First-principles data

We ran r2SCAN+rVV10 on rhombohedral InSbS$_3$ in #160 and found that its atomic volume is 23.3 Å3/atom.
When TaTe in P4/nmm is calculated with r2SCAN+D4, the ΔE$_f$ is -0.14 eV per atom.
We ran DFT-r2SCAN on HfTaSi in P4/mbm and found that its bulk modulus B is 182 GPa.
We ran r2SCAN+rVV10 on tetragonal Rb$_2$Li$_2$Mg$_3$H$_4$F$_6$ in #139 and found that its elastic shear modulus is 44 GPa and its Young's modulus E is 107 GPa.
We ran DFT-r2SCAN on cubic YHfN$_2$ in #227 and found that its ΔE$_f$ is -1.98 eV per atom.
When monoclinic PbPoO$_3$ in #9 is calculated with r2SCAN+rVV10, the density is 9.54 g cm⁻³ and the cohesive energy E$_c$ is 3.99 eV per atom.
We ran Boltzmann equation in PET-MAD, on a structure that the potential relaxed and DFT didn't on K3LiHf2O6 in C2/m (temperature: 300) and found that its mean relative phonon linewidth at 300 K (BTE, machine-learning potential) is 25.34 %.
When the (11$\bar{2}$1) surface of trigonal Cu$_2$ZnGaSi$_2$P$_3$S$_3$ in #144 is calculated with r2SCAN+rVV10 (remark: may be polar), the surface energy per unit area is 1.03 J m⁻².
We ran DFT-r2SCAN on the (110) surface of cubic VWTc$_2$ in #225 and found that its surface energy per unit area is 3.10 J m⁻².
We ran Boltzmann equation in r2SCAN+U on trirutile Ta$_2$VO$_6$ (temperature: 300) (remark: without scattering by spins) and found that its mean phonon thermal conductivity κ$_{ph}$ at 300 K calculated using r2SCAN with a Hubbard U correction is 9.90 W m-1 K-1, its κ$_{lat}$ along the lowest-conductivity axis (T = 300 K, BTE, r²SCAN+U) is 9.06 W m-1 K-1 and its κ$_L$,max/κ$_L$,min at 300 K from the r²SCAN+U phonon BTE is 1.14.
We ran G0W0 from r2SCAN on hexagonal Ta$_4$CN$_3$ in #187 and found that its excited-electron lifetime at 2 eV from one-shot GW is 11.9 fs, its G0W0 electron inelastic mean free path at 2 eV is 6.3 nm, its G0W0 electron inelastic mean free path at 5 eV is 1.3 nm, its hot-hole lifetime at 2 eV (G0W0) is 4.2 fs and its G0W0 hole inelastic mean free path at 2 eV is 1.3 nm.
We ran DFT-r2SCAN on rhombohedral Zn$_2$Sc$_2$O$_5$ in #160 and found that its bulk modulus B is 161 GPa.
When monoclinic Rb$_4$Hf$_2$(O$_2$)F$_{10}$ in #12 is calculated with DFT-HSE06, the computed band gap is 6.22 eV.
When hexagonal Ti$_2$AsSe in #194 is calculated with r2SCAN+rVV10, the magnetization M is 0.00 μB per atom.
When orthorhombic Sr$_2$SiO$_4$ in #33 (temperature: 300) is calculated with Boltzmann equation in r2SCAN, the r2SCAN average phonon linewidth-to-frequency ratio at 300 K is 5.2 % and the r2SCAN BTE coherent share of κ$_{lat}$ at 300 K is 54.00 %.
When the (10$\bar{1}$4) surface of rhombohedral SrNi$_2$As in #166 (treated as non-magnetic) is calculated with DFT-PBEsol, the surface energy per unit area is 1.02 J m⁻².
When monoclinic ordered Ga$_{0.6}$Al$_{1.4}$Se$_3$ in #9 is calculated with DFT-r2SCAN, the computed E$_g$ (direct) is 2.27 eV.
We ran Boltzmann equation in r2SCAN, with Pb's mass set to 40 on monoclinic PbRh$_2$O$_4$ in #11 (temperature: 300, mass of: Pb, mass: 40.0) and found that its r2SCAN Boltzmann-transport lattice thermal conductivity κ$_{lat}$ at 300 K, averaged over x, y and z, with the mass of one element artificially changed is 14.32 W m-1 K-1, its phonon thermal conductivity κ$_{ph}$ in the highest-κ direction at 300 K, from the Boltzmann equation with r2SCAN and a modified mass for one element is 20.03 W m-1 K-1, its minimum over directions of the lattice thermal conductivity κ$_l$ at 300 K from r2SCAN Boltzmann transport with mass substitution on one element is 4.09 W m-1 K-1, its lattice thermal conductivity anisotropy κ$_{max}$/κ$_{min}$ at 300 K with one element's mass changed (BTE, r2SCAN) is 4.89, its κ$_{lat}$ (avg., isotopically pure, 300 K, r2SCAN-BTE, mass of one element modified) is 14.34 W m-1 K-1 and its mean fractional linewidth ⟨Γ/ω⟩ at T = 300 K from the phonon BTE (r2SCAN, one element assigned a different mass) is 0.93 %.
In the lab, TlInSe2 (I4/mcm) shows a band gap of 1.21 eV (single crystal, indirect). We ran DFT-HSE06 on rhombohedral TlInSe$_2$ in #166 and found that its computed band gap is 0.43 eV.
In the lab, Be2GeO4 (R-3) shows a density of 3.868 g/cm³. When Be2GeO4 in I-42d is calculated with DFT-r2SCAN, the density is 4.24 g cm⁻³, the energy above the convex hull of competing phases is 64 meV atom⁻¹ and the cohesive energy E$_c$ is 5.69 eV per atom.
We ran r2SCAN+rVV10 on Ga2Se5 in P21212 and found that its ΔE$_f$ is -0.48 eV per atom.
When orthorhombic Nd$_2$Cu$_2$O$_5$ in #55 is calculated with r2SCAN+U, the density is 7.48 g cm⁻³.
When tetragonal LiPdH$_2$ in #123 (spin-orbit: if heavy) is calculated with isotropic Eliashberg theory in r2SCAN, the T$_c$ (isotropic Migdal–Eliashberg) is 2.1 K.
When orthorhombic K$_2$AgAu$_2$ in #71 is calculated with DFT-PBEsol, the bulk modulus B is 37 GPa.